DFT results

| Formula | Symmetry | System | Theory | Remark | top zone-centre optical mode [cm^-1] |
|---|---|---|---|---|---|
| delta′-niobium nitride | P63/mmc | +0.5% isotropic strain within the (11-20) plane | PET-OMat-S (machine-learned potential) | without LO-TO splitting | 636 |
| dihafnium sulfide | P63/mmc | under uniaxial strain of -1.2% in the [11-20] direction | HSE06 | without LO-TO splitting | 327 |
| Ba2TeI2 | R-3m | - | rVV10 | without LO-TO splitting | 118 |
| Sc2Hf2O5Se2 | I4/mmm | - | r2SCAN+D3(BJ) | without LO-TO splitting | 862 |
| W5TaN6 | P3m1 | - | PBEsol | without LO-TO splitting | 748 |
| MoAuAl | I4mm | - | PET-OMAD-S (machine-learned potential) | without LO-TO splitting | 330 |
| MnAlSi | I4/mmm | same cell size and shape as MnGaSi | r2SCAN | without LO-TO splitting | 501 |
| CmCo2 | Fd-3m | - | r2SCAN | not the ground state; without LO-TO splitting | 249 |
| Zr2VN3 | Immm | - | r2SCAN | without LO-TO splitting | 543 |
| ordered Mg0.5Cd0.25Zn0.25O | Amm2 | - | r2SCAN | without LO-TO splitting | 582 |
| MgTaAu2 | Pmmm | - | PET-MAD-S 1.6 (machine-learned potential) | without LO-TO splitting | 257 |
| Rh2PtIn | P4/mmm | - | PBEsol | without LO-TO splitting | 223 |